Simulation summary

α-cristobalite SiO2(101) with 4.9 single silanols per nm², band of the bend of OH bonded to Hf and Si (one mode per cell) at the reacting site after the step O-HfCl3* + HCOOH → O-HfCl2(O2CH)* + HCl (earlier: HfCl4 binds at O-H and loses Cl as HCl), 1.6 nm² cell; GGA-PBEsol (remark: such values missed their lab check in r2SCAN+rVV10; another conformer than in r2SCAN+rVV10; the product may have lower forms); vibrational frequency in the harmonic approximation: 1152 cm⁻¹